Relaxed structures from a DFT study of SiH3CH3 adsorbed on Si-terminated C54-TiSi2(111) precovered with 1.7 C6H6 per nm²

They can include metastable forms and reference structures, such as a clean host or a free molecule. Learned potentials proposed many of the starting structures, and made any amorphous part.

A slab (C19H24Si65Ti32), relaxed in rev-vdW-DF2 with the first 40 atoms held:
140
Lattice="13.9682 0 0 -5.9337 13.0041 0 0 0 25" pbc="T T F"
Si 10.981 0.555 6
Si 1.509 2.181 6
Si 6.006 3.806 6
Si 10.502 5.432 6
Si 1.03 7.057 6
Si 5.526 8.683 6
Si -3.946 10.308 6
Si 0.551 11.934 6
Si 8.08 1.548 6.934
Si -1.392 3.174 6.934
Si 3.104 4.799 6.934
Si 7.601 6.425 6.934
Si -1.871 8.05 6.934
Si 2.625 9.676 6.934
Si 7.122 11.301 6.934
Si -2.35 12.927 6.934
Ti 13.449 0.798 7.256
Ti 3.977 2.423 7.256
Ti 8.473 4.049 7.256
Ti -0.999 5.674 7.256
Ti 3.498 7.3 7.256
Ti 7.994 8.925 7.256
Ti -1.478 10.551 7.256
Ti 3.019 12.176 7.256
Ti 6.051 0.165 8.19
Ti 10.548 1.791 8.19
Ti 1.076 3.416 8.19
Ti 5.572 5.042 8.19
Ti 10.068 6.667 8.19
Ti 0.597 8.293 8.19
Ti 5.093 9.918 8.19
Ti -4.379 11.544 8.19
Si 1.948 1.04 8.512
Si 6.445 2.666 8.512
Si 10.941 4.291 8.512
Si 1.469 5.917 8.512
Si 5.965 7.542 8.512
Si -3.506 9.168 8.512
Si 0.99 10.793 8.512
Si 5.486 12.419 8.512
Si 12.999 2.111 9.439
Si -1.922 11.836 9.449
Si 8.5 0.453 9.453
Si 3.532 3.706 9.46
Si 8.024 5.332 9.453
Si -1.448 6.963 9.454
Si 3.049 8.581 9.458
Si 7.547 10.209 9.457
Si 4.339 1.294 9.733
Si 8.831 2.923 9.734
Si -0.632 4.56 9.732
Si 3.857 6.172 9.736
Si 8.359 7.796 9.739
Si -1.11 9.423 9.741
Si 3.368 11.046 9.728
Si 7.854 12.694 9.731
Si 10.929 0.684 10.523
Si 1.43 2.28 10.537
Si 5.947 3.916 10.549
Si 10.426 5.55 10.539
Si 0.96 7.168 10.539
Si 5.456 8.784 10.541
Si -3.969 10.411 10.519
Si 0.47 12.046 10.535
Ti 6.82 1.525 11.135
Ti 11.305 3.166 11.139
Ti 1.838 4.774 11.149
Ti 6.34 6.407 11.139
Ti 1.359 9.657 11.137
Ti 5.833 11.281 11.11
Ti -3.595 12.905 11.135
Ti -3.131 8.029 11.152
Ti 3.919 2.556 11.892
Ti 8.396 4.186 11.9
Ti -1.091 5.82 11.891
Ti 3.412 7.429 11.905
Ti 7.915 9.056 11.897
Ti -1.552 10.696 11.894
Ti 2.929 12.303 11.898
Ti 13.374 0.918 11.982
Si -0.288 3.475 12.234
Si 4.231 5.092 12.242
Si 8.214 11.572 12.175
Si 4.703 0.222 12.291
Si 9.205 1.846 12.272
Si 8.71 6.714 12.268
Si -0.761 8.353 12.289
Si 3.727 9.968 12.261
Si 11.041 0.394 12.853
Si 1.629 2.146 12.886
Si 6.104 3.7 12.913
Si 10.593 5.35 12.902
Si 1.112 6.957 12.9
Si 5.619 8.601 12.898
Si -3.867 10.237 12.88
Si 0.646 11.841 12.897
H 7.911 12.821 13.391
Si 13.075 0.905 14.746
H 11.211 2.55 15.139
H -1.184 3.371 15.12
H 6.44 12.715 15.345
H 0.484 0.874 15.376
H 3.52 3.886 15.442
C 12.26 2.463 15.457
H 8.977 8.651 15.538
H 4.857 5.979 15.588
C 3.031 4.831 15.692
H 6.935 7.254 15.69
H 2.911 0.181 15.768
H 5.045 1.465 15.807
H 1.069 3.944 15.836
C 3.781 6.007 15.773
C 9.065 7.587 15.766
C 5.061 0.375 15.883
C 1.653 4.864 15.907
C 7.915 6.798 15.852
H -2.745 7.622 15.872
H -2.985 10.706 15.944
C -2.07 12.66 15.862
H 7.217 0.261 16
C 10.322 7.01 15.957
C -2.047 11.266 15.951
C 0.346 12.704 15.99
C 8.019 5.435 16.13
C 3.154 7.217 16.079
H 3.74 8.137 16.138
H -0.815 9.498 16.105
C -0.83 10.589 16.05
H 1.323 10.783 16.141
C 0.368 11.308 16.07
H 7.12 4.818 16.194
C 10.426 5.644 16.236
C 1.024 6.075 16.208
C 9.275 4.857 16.323
C 1.776 7.25 16.299
H 11.407 5.188 16.383
H -0.056 6.104 16.375
H 9.36 3.79 16.537
H 1.284 8.195 16.538
H 12.301 2.418 16.558

A slab (C19H24Si65Ti32), relaxed in rev-vdW-DF2 with the first 40 atoms held:
140
Lattice="13.9682 0 0 -5.9337 13.0041 0 0 0 25" pbc="T T F"
Si 10.981 0.555 6
Si 1.509 2.181 6
Si 6.006 3.806 6
Si 10.502 5.432 6
Si 1.03 7.057 6
Si 5.526 8.683 6
Si -3.946 10.308 6
Si 0.551 11.934 6
Si 8.08 1.548 6.934
Si -1.392 3.174 6.934
Si 3.104 4.799 6.934
Si 7.601 6.425 6.934
Si -1.871 8.05 6.934
Si 2.625 9.676 6.934
Si 7.122 11.301 6.934
Si -2.35 12.927 6.934
Ti 13.449 0.798 7.256
Ti 3.977 2.423 7.256
Ti 8.473 4.049 7.256
Ti -0.999 5.674 7.256
Ti 3.498 7.3 7.256
Ti 7.994 8.925 7.256
Ti -1.478 10.551 7.256
Ti 3.019 12.176 7.256
Ti 6.051 0.165 8.19
Ti 10.548 1.791 8.19
Ti 1.076 3.416 8.19
Ti 5.572 5.042 8.19
Ti 10.068 6.667 8.19
Ti 0.597 8.293 8.19
Ti 5.093 9.918 8.19
Ti -4.379 11.544 8.19
Si 1.948 1.04 8.512
Si 6.445 2.666 8.512
Si 10.941 4.291 8.512
Si 1.469 5.917 8.512
Si 5.965 7.542 8.512
Si -3.506 9.168 8.512
Si 0.99 10.793 8.512
Si 5.486 12.419 8.512
Si 13.005 2.083 9.448
Si 8.023 5.36 9.438
Si 8.504 0.455 9.454
Si 3.524 3.703 9.455
Si -1.445 6.957 9.458
Si 3.048 8.583 9.455
Si 7.544 10.215 9.456
Si -1.926 11.829 9.457
Si 4.327 1.291 9.729
Si 8.813 2.94 9.733
Si -0.64 4.546 9.731
Si 3.855 6.174 9.731
Si 8.36 7.81 9.735
Si -1.116 9.421 9.743
Si 3.382 11.046 9.739
Si 7.882 12.675 9.736
Si 10.95 0.663 10.513
Si 1.43 2.293 10.546
Si 5.953 3.934 10.522
Si 10.422 5.528 10.54
Si 0.961 7.173 10.534
Si 5.454 8.801 10.549
Si -4.011 10.415 10.544
Si 0.477 12.036 10.532
Ti 6.791 1.525 11.109
Ti 11.33 3.149 11.135
Ti 1.842 4.785 11.139
Ti 6.33 6.416 11.133
Ti -3.137 8.02 11.15
Ti 1.363 9.657 11.143
Ti -3.614 12.907 11.131
Ti 5.858 11.286 11.151
Ti 13.365 0.942 11.893
Ti 3.889 2.548 11.897
Ti -1.062 5.81 11.892
Ti 3.416 7.435 11.898
Ti 7.904 9.069 11.897
Ti -1.558 10.684 11.908
Ti 2.939 12.304 11.894
Ti 8.398 4.165 11.987
Si 9.173 1.813 12.184
Si 8.703 6.722 12.235
Si 4.69 0.212 12.263
Si -0.274 3.476 12.28
Si 4.234 5.096 12.262
Si -0.752 8.348 12.277
Si 3.731 9.966 12.275
Si 8.236 11.604 12.26
Si 11.054 0.476 12.88
Si 1.604 2.077 12.903
Si 6.066 3.642 12.852
Si 10.621 5.39 12.892
Si 1.123 6.96 12.896
Si 5.618 8.59 12.912
Si -3.86 10.212 12.902
Si 0.648 11.858 12.891
H 8.861 3.048 13.39
Si 8.074 4.188 14.742
H 6.326 5.989 15.004
H 7.324 3.019 15.341
H 7.961 6.637 15.256
H 9.435 4.091 15.396
C 7.308 5.772 15.45
H 2.197 3.52 15.632
H 6.627 10.758 15.607
H 2.959 0.29 15.656
H 5.038 1.66 15.686
H -5.434 12.354 15.687
C 5.093 0.577 15.823
C 2.144 4.596 15.816
H -0.017 4.657 15.796
C 6.443 11.822 15.777
C 7.512 12.72 15.816
C -2.006 12.812 15.809
H 4.29 4.836 15.857
C 0.905 5.231 15.91
C 3.322 5.336 15.937
H 4.297 11.591 15.881
C 5.136 12.29 15.929
H 7.244 0.564 15.997
C 13.209 1.079 16.01
H 0.078 1.781 16.038
H -2.842 10.824 15.96
C -1.931 11.426 15.971
C 0.4 12.964 15.996
C 10.833 0.652 16.122
C 0.845 6.611 16.132
C -0.691 10.808 16.142
H 9.811 1.021 16.235
C 11.903 1.548 16.164
C 3.263 6.714 16.156
H -0.125 7.107 16.203
H 4.185 7.293 16.244
C 0.475 11.577 16.155
H 11.713 2.615 16.304
C 2.024 7.351 16.257
H -0.632 9.723 16.258
H 1.448 11.096 16.284
H 1.977 8.43 16.423
H 7.194 5.66 16.541

A slab (C19H24Si65Ti32), relaxed in rev-vdW-DF2 with the first 40 atoms held:
140
Lattice="13.9682 0 0 -5.9337 13.0041 0 0 0 25" pbc="T T F"
Si 10.981 0.555 6
Si 1.509 2.181 6
Si 6.006 3.806 6
Si 10.502 5.432 6
Si 1.03 7.057 6
Si 5.526 8.683 6
Si -3.946 10.308 6
Si 0.551 11.934 6
Si 8.08 1.548 6.934
Si -1.392 3.174 6.934
Si 3.104 4.799 6.934
Si 7.601 6.425 6.934
Si -1.871 8.05 6.934
Si 2.625 9.676 6.934
Si 7.122 11.301 6.934
Si -2.35 12.927 6.934
Ti 13.449 0.798 7.256
Ti 3.977 2.423 7.256
Ti 8.473 4.049 7.256
Ti -0.999 5.674 7.256
Ti 3.498 7.3 7.256
Ti 7.994 8.925 7.256
Ti -1.478 10.551 7.256
Ti 3.019 12.176 7.256
Ti 6.051 0.165 8.19
Ti 10.548 1.791 8.19
Ti 1.076 3.416 8.19
Ti 5.572 5.042 8.19
Ti 10.068 6.667 8.19
Ti 0.597 8.293 8.19
Ti 5.093 9.918 8.19
Ti -4.379 11.544 8.19
Si 1.948 1.04 8.512
Si 6.445 2.666 8.512
Si 10.941 4.291 8.512
Si 1.469 5.917 8.512
Si 5.965 7.542 8.512
Si -3.506 9.168 8.512
Si 0.99 10.793 8.512
Si 5.486 12.419 8.512
Si 8.02 5.358 9.444
Si 8.502 0.462 9.458
Si 13.001 2.081 9.451
Si 3.53 3.706 9.455
Si -1.443 6.957 9.459
Si 3.05 8.585 9.453
Si 7.547 10.212 9.451
Si -1.925 11.831 9.457
Si 4.33 1.292 9.732
Si 8.821 2.946 9.736
Si -0.639 4.543 9.73
Si 3.857 6.176 9.736
Si 8.358 7.806 9.738
Si -1.119 9.423 9.737
Si 3.381 11.049 9.739
Si 7.878 12.673 9.739
Si 10.944 0.661 10.55
Si 1.431 2.288 10.537
Si 5.947 3.927 10.52
Si 10.422 5.536 10.523
Si 0.972 7.171 10.543
Si 5.455 8.795 10.535
Si -4.019 10.421 10.532
Si 0.482 12.041 10.546
Ti 6.803 1.53 11.132
Ti 11.325 3.16 11.141
Ti 1.835 4.776 11.124
Ti 6.33 6.408 11.146
Ti -3.137 8.029 11.144
Ti 1.366 9.66 11.138
Ti 5.863 11.274 11.138
Ti -3.616 12.906 11.133
Ti 13.359 0.937 11.897
Ti 3.873 2.554 11.898
Ti -1.041 5.815 11.883
Ti 3.422 7.446 11.898
Ti 7.9 9.076 11.889
Ti -1.564 10.687 11.904
Ti 2.939 12.302 11.899
Ti 8.403 4.169 12.003
Si 9.209 1.804 12.154
Si 4.687 0.22 12.264
Si -0.278 3.474 12.271
Si 4.189 5.106 12.274
Si 8.698 6.747 12.265
Si -0.753 8.353 12.25
Si 3.74 9.969 12.272
Si 8.227 11.605 12.29
Si 11.072 0.436 12.922
Si 1.585 2.066 12.894
Si 6.036 3.695 12.855
Si 10.637 5.446 12.858
Si 1.13 6.971 12.904
Si 5.619 8.594 12.899
Si -3.864 10.216 12.889
Si 0.643 11.848 12.905
H 8.761 3.448 13.748
Si 8.322 4.077 15.111
H 7.811 5.478 15.153
H 2.76 5.302 15.398
H -2.009 7.129 15.543
H 3.841 11.551 15.515
H 7.28 3.137 15.629
H 0.301 4.951 15.556
C 2.366 4.338 15.731
H -0.396 9.009 15.741
H 1.879 10.036 15.664
C 3.986 10.494 15.746
C 0.987 4.14 15.814
H 10.684 4.59 15.774
H 9.517 7.55 15.783
C -2.372 8.138 15.753
C 2.884 9.64 15.833
H 6.137 10.655 15.849
C -3.74 8.374 15.886
C -1.466 9.196 15.859
C 5.274 9.99 15.936
H 10.293 2.869 16.021
C 3.242 3.295 16.037
H 4.321 3.447 15.959
C 9.902 3.894 16.115
C 3.067 8.286 16.116
C -4.203 9.671 16.13
C -1.927 10.491 16.104
H -0.598 2.734 16.241
C 0.482 2.895 16.195
H 2.203 7.621 16.188
C 5.459 8.632 16.214
H 8.693 9.859 16.226
C -3.296 10.728 16.242
H -1.219 11.32 16.175
C 4.355 7.781 16.308
C 2.739 2.05 16.421
H 6.467 8.234 16.356
H -3.66 11.742 16.418
C 1.359 1.85 16.496
H 4.501 6.721 16.526
H 3.426 1.232 16.651
H 0.961 0.875 16.787
H 9.701 4.094 17.178

A slab (C19H24Si65Ti32), relaxed in rev-vdW-DF2 with the first 40 atoms held:
140
Lattice="13.9682 0 0 -5.9337 13.0041 0 0 0 25" pbc="T T F"
Si 10.981 0.555 6
Si 1.509 2.181 6
Si 6.006 3.806 6
Si 10.502 5.432 6
Si 1.03 7.057 6
Si 5.526 8.683 6
Si -3.946 10.308 6
Si 0.551 11.934 6
Si 8.08 1.548 6.934
Si -1.392 3.174 6.934
Si 3.104 4.799 6.934
Si 7.601 6.425 6.934
Si -1.871 8.05 6.934
Si 2.625 9.676 6.934
Si 7.122 11.301 6.934
Si -2.35 12.927 6.934
Ti 13.449 0.798 7.256
Ti 3.977 2.423 7.256
Ti 8.473 4.049 7.256
Ti -0.999 5.674 7.256
Ti 3.498 7.3 7.256
Ti 7.994 8.925 7.256
Ti -1.478 10.551 7.256
Ti 3.019 12.176 7.256
Ti 6.051 0.165 8.19
Ti 10.548 1.791 8.19
Ti 1.076 3.416 8.19
Ti 5.572 5.042 8.19
Ti 10.068 6.667 8.19
Ti 0.597 8.293 8.19
Ti 5.093 9.918 8.19
Ti -4.379 11.544 8.19
Si 1.948 1.04 8.512
Si 6.445 2.666 8.512
Si 10.941 4.291 8.512
Si 1.469 5.917 8.512
Si 5.965 7.542 8.512
Si -3.506 9.168 8.512
Si 0.99 10.793 8.512
Si 5.486 12.419 8.512
Si 12.998 2.111 9.438
Si -1.921 11.835 9.449
Si 8.5 0.452 9.453
Si 3.532 3.706 9.46
Si 8.024 5.332 9.454
Si -1.449 6.963 9.454
Si 3.049 8.58 9.458
Si 7.547 10.208 9.457
Si 4.338 1.294 9.731
Si 8.831 2.922 9.734
Si -0.633 4.56 9.732
Si 3.858 6.171 9.738
Si 8.359 7.796 9.739
Si -1.109 9.423 9.742
Si 3.368 11.046 9.729
Si 7.854 12.693 9.73
Si 10.928 0.684 10.523
Si 1.428 2.28 10.536
Si 5.944 3.916 10.546
Si 10.427 5.548 10.54
Si 0.958 7.168 10.536
Si 5.456 8.784 10.54
Si -3.967 10.41 10.524
Si 0.471 12.044 10.537
Ti 6.819 1.526 11.134
Ti 11.305 3.164 11.138
Ti 1.836 4.774 11.147
Ti 6.339 6.406 11.139
Ti 1.36 9.656 11.137
Ti 5.833 11.28 11.11
Ti -3.595 12.905 11.133
Ti -3.13 8.027 11.152
Ti 3.916 2.558 11.891
Ti 8.396 4.185 11.901
Ti -1.09 5.821 11.891
Ti 3.413 7.43 11.904
Ti 7.916 9.055 11.897
Ti -1.554 10.696 11.896
Ti 2.928 12.302 11.898
Ti 13.373 0.916 11.982
Si -0.29 3.476 12.235
Si 8.216 11.57 12.172
Si 4.704 0.223 12.282
Si 9.204 1.845 12.272
Si 4.227 5.095 12.251
Si 8.711 6.711 12.264
Si -0.763 8.354 12.294
Si 3.727 9.967 12.262
Si 11.04 0.393 12.853
Si 1.625 2.145 12.886
Si 6.101 3.7 12.906
Si 10.594 5.345 12.904
Si 1.114 6.962 12.898
Si 5.62 8.601 12.896
Si -3.867 10.231 12.889
Si 0.645 11.841 12.901
H 7.907 12.821 13.392
Si 13.078 0.893 14.747
H 11.221 2.55 15.129
H -1.166 3.356 15.117
H 6.437 12.704 15.34
H 0.484 0.858 15.379
H 8.508 8.387 15.411
C 12.268 2.454 15.454
H 6.667 6.724 15.532
H 4.18 1.579 15.562
H 2.493 3.909 15.631
C 4.562 0.571 15.737
H 4.567 5.283 15.666
C 8.727 7.351 15.68
H -3.328 12.662 15.651
H 6.627 1.202 15.839
C 2.433 4.986 15.806
C 3.595 5.759 15.821
C 7.692 6.417 15.755
C -2.257 12.495 15.787
C 5.933 0.36 15.897
C 10.042 6.957 15.934
H -3.112 7.682 15.857
H 0.281 4.989 15.976
C 1.191 5.593 15.994
C 3.516 7.138 16.028
H 4.425 7.744 16.04
H -2.462 10.36 16.038
C -1.77 11.204 16
C 7.968 5.091 16.093
C 0.487 12.071 16.107
H 7.158 4.361 16.153
C 1.111 6.974 16.201
C 2.274 7.746 16.219
C -0.399 10.991 16.161
H 1.56 11.905 16.227
C 10.32 5.628 16.268
H 0.136 7.446 16.345
H -0.019 9.98 16.319
C 9.282 4.697 16.352
H 2.217 8.826 16.372
H 11.348 5.317 16.464
H 12.304 2.41 16.555
H 9.5 3.659 16.614

A slab (C19H24Si65Ti32), relaxed in rev-vdW-DF2 with the first 40 atoms held:
140
Lattice="13.9682 0 0 -5.9337 13.0041 0 0 0 25" pbc="T T F"
Si 10.981 0.555 6
Si 1.509 2.181 6
Si 6.006 3.806 6
Si 10.502 5.432 6
Si 1.03 7.057 6
Si 5.526 8.683 6
Si -3.946 10.308 6
Si 0.551 11.934 6
Si 8.08 1.548 6.934
Si -1.392 3.174 6.934
Si 3.104 4.799 6.934
Si 7.601 6.425 6.934
Si -1.871 8.05 6.934
Si 2.625 9.676 6.934
Si 7.122 11.301 6.934
Si -2.35 12.927 6.934
Ti 13.449 0.798 7.256
Ti 3.977 2.423 7.256
Ti 8.473 4.049 7.256
Ti -0.999 5.674 7.256
Ti 3.498 7.3 7.256
Ti 7.994 8.925 7.256
Ti -1.478 10.551 7.256
Ti 3.019 12.176 7.256
Ti 6.051 0.165 8.19
Ti 10.548 1.791 8.19
Ti 1.076 3.416 8.19
Ti 5.572 5.042 8.19
Ti 10.068 6.667 8.19
Ti 0.597 8.293 8.19
Ti 5.093 9.918 8.19
Ti -4.379 11.544 8.19
Si 1.948 1.04 8.512
Si 6.445 2.666 8.512
Si 10.941 4.291 8.512
Si 1.469 5.917 8.512
Si 5.965 7.542 8.512
Si -3.506 9.168 8.512
Si 0.99 10.793 8.512
Si 5.486 12.419 8.512
Si 8.505 0.457 9.457
Si 13.002 2.081 9.455
Si 3.53 3.705 9.456
Si 8.028 5.331 9.456
Si -1.444 6.956 9.458
Si 3.053 8.582 9.457
Si 7.547 10.207 9.455
Si -1.924 11.833 9.455
Si 4.337 1.295 9.74
Si 8.834 2.92 9.737
Si -0.639 4.546 9.739
Si 3.859 6.169 9.739
Si 8.353 7.797 9.742
Si -1.119 9.42 9.734
Si 3.376 11.049 9.734
Si 7.874 12.672 9.734
Si 10.913 0.666 10.543
Si 1.442 2.29 10.534
Si 5.935 3.918 10.529
Si 10.436 5.544 10.542
Si 0.966 7.168 10.547
Si 5.464 8.792 10.547
Si -4.016 10.419 10.532
Si 0.481 12.05 10.536
Ti 6.817 1.531 11.142
Ti 11.312 3.155 11.134
Ti 1.843 4.777 11.134
Ti 6.338 6.399 11.137
Ti -3.134 8.032 11.142
Ti 1.361 9.66 11.134
Ti 5.859 11.282 11.133
Ti -3.613 12.905 11.137
Ti 13.363 0.94 11.892
Ti 3.898 2.562 11.906
Ti 8.395 4.189 11.898
Ti -1.081 5.816 11.902
Ti 3.412 7.435 11.898
Ti 7.91 9.067 11.908
Ti -1.561 10.689 11.893
Ti 2.934 12.313 11.903
Si 3.742 9.97 12.247
Si 4.694 0.219 12.277
Si 9.192 1.848 12.271
Si -0.285 3.479 12.272
Si 4.213 5.097 12.281
Si 8.704 6.727 12.278
Si -0.757 8.352 12.266
Si 8.232 11.602 12.265
Si 11.07 0.45 12.901
Si 1.591 2.083 12.885
Si 6.098 3.721 12.888
Si 10.59 5.349 12.902
Si 1.12 6.952 12.907
Si 5.611 8.569 12.907
Si -3.856 10.228 12.892
Si 0.636 11.831 12.896
H 12.031 3.003 14.934
H 2.41 8.651 15.425
H 0.119 0.311 15.484
H 9.151 2.154 15.511
H 6.331 11.63 15.59
H 2.4 5.123 15.706
H 0.033 9.318 15.729
C 2.162 9.684 15.683
H 4.218 10.341 15.672
C -5.579 12.271 15.703
C 3.35 4.596 15.821
C 4.549 5.313 15.845
H 4.537 6.401 15.75
C 3.176 10.634 15.816
C 7.365 11.323 15.766
H -3.45 12.617 15.83
H 2.426 2.647 15.919
C 3.366 3.203 15.93
H 9.512 4.508 15.919
C 0.828 10.058 15.852
C -4.253 11.879 15.9
C 11.792 2.892 16.002
C 5.765 4.636 15.974
H 6.705 5.192 15.986
C 7.664 9.985 16.029
H 4.595 1.434 16.124
C 4.581 2.524 16.053
C 5.78 3.24 16.076
H 6.863 9.243 16.072
C 2.858 11.959 16.124
H 6.731 2.712 16.162
C 8.989 9.591 16.227
C -3.953 10.539 16.159
C 0.509 11.384 16.162
H 3.651 12.704 16.222
H 12.106 1.886 16.321
Si 9.956 3.133 16.307
H -2.916 10.229 16.308
H -0.535 11.677 16.295
C 1.525 12.334 16.302
H 9.225 8.543 16.421
H 7.211 0.366 16.542
H -1.585 3.629 16.566
H 9.628 2.929 17.752
